Calculated properties

TaSbN2 (space group R-3m, #166), (0001) surface plane, slab: large
functional: RPBE
DFT-RPBE HCOO adsorption energy: -0.74 eV